Computed values

Compound & System & Theory & Remark & Result \\
\hline
single gas-phase pair of neutral N and Al atoms & lowest electronic state found, classical scattering by the repulsive part of the potential, by centre-of-mass energy & scalar-relativistic CCSD(T) & not checked against measurements & momentum transfer cross-section σ$_{mt}$ at a collision energy of 100 eV 1.85 Å²; momentum transfer cross-section σ$_{mt}$ at a collision energy of 300 eV 0.922 Å²; momentum transfer cross-section σ$_{mt}$ at a collision energy of 1000 eV 0.392 Å²; momentum transfer cross-section σ$_{mt}$ at a collision energy of 3000 eV 0.146 Å² \\
amorphous Ga-Zn-O with Ga:Zn = 2:1 & Zn atom (bonded to 4 O; 3.11 Å from the defect) at an O vacancy (charge 0; the missing O was bonded to 3 Ga; nearest metals Ga at 1.6 Å, Ga at 1.7 Å, Ga at 2.4 Å, Ga at 2.8 Å and Zn at 3.1 Å) & r2SCAN & such values missed their lab check; a learned potential made the glass; includes a lasting rearrangement of the glass & QCC C_Q for Zn-67 -19.7 MHz; quadrupolar asymmetry 0.89 \\
CdI⁺ formation from gas-phase CdI$_{2}$ (e⁻ + CdI$_{2}$ → CdI⁺ + I + 2e⁻) & - & PBE0-D3(BJ)//ωB97X-D3(BJ) & not checked against measurements & 0 K thermochemical limit for the reaction 11.00 eV \\
single gas-phase pair of neutral Na and Mg atoms & lowest electronic state found, the interaction energy over the bare nuclei's repulsion & scalar-relativistic r2SCAN & not checked against measurements & screening function at an interatomic distance of 0.1 Å 0.522; screening function at an interatomic distance of 0.125 Å 0.459; screening function at an interatomic distance of 0.15 Å 0.407; screening function at an interatomic distance of 0.2 Å 0.327; screening function at an interatomic distance of 0.25 Å 0.261; screening function at an interatomic distance of 0.3 Å 0.208 \\
amorphous HfO$_{2}$ with 6.7 OH per 100 Å² of surface & full inhibitor layer of butylamine (bound by BuNH2 + OH* → C4H10N* + H2O), 1.19 nm² cell, 4.2 molecules per nm² & ωB97M-V//r2SCAN+rVV10 & r2SCAN+rVV10 missed its lab check on layers' densities and losses; one patch of a glass that a learned potential made; the full layer is unfavourable at 200 °C and 100 Pa & average energy change of the reaction per molecule 0.29 eV; re-adsorption reaction energy of the least strongly bound molecule 0.27 eV \\
Si$_{0.75}$Ge$_{0.25}$(110)/SiO$_{2}$ interface with Si$_{0.75}$Ge$_{0.25}$ pseudomorphically strained to Si & Si dangling bond (backed by three Si, a centre of the Pb family) near the interface, 0.9 Å into the Si0.75Ge0.25 from interface 1, total charge 0, reaction: Si• + HF → Si-F + H & r2SCAN+rVV10 & one path at one site in one model; the released atom ends up bonded, not free; not checked against measurements & forward energy barrier 1.03 eV; E$_{a}$,rev 1.17 eV; ΔE = E$_{final}$ − E$_{initial}$ -0.14 eV \\
interstitial F in a non-crystalline In-Ga-Zn mixed oxide (In:Ga:Zn = 4:2:3 by moles of metal) & at a site where it rests at charge -1 as a fluoride ion, with F bonded to In at 2.25 Å, In at 2.31 Å, In at 2.46 Å, Fermi level at the conduction band minimum, against ½F2 & DD-PBE0 & a learned potential made the glass; not checked against measurements; one site in one model & energy required to form the defect in charge state -1 -3.54 eV \\
amorphous Si$_{3}$N$_{4}$ with surface densities of 4.3 NH$_{2}$ and 4.3 NH per nm² & reaction N-[C4H8O]* + Hf(OtBu)4 → N-Hf(OtBu)3* + [C4H8O]OtBu* (Hf(OtBu)4 = tetrakis(tert-butoxo)hafnium) at a full inhibitor layer of butanal (bound by butanal → C4H8O*; 0.9 per nm²), 1.16 nm² cell, gas at 10 Pa & transition-state theory on ωB97M-V//r2SCAN+rVV10 & not checked against measurements; a higher saddle may lie on the way; an unconfirmed saddle; crowded by its periodic images; its edge-sharing tetrahedra may be unusually reactive; one patch of a glass that a learned potential made; the slab has a lower form; with estimated vibrations & base-10 logarithm of the unimolecular rate constant from the adsorbed state in s⁻¹ at 250 °C -15.5 \\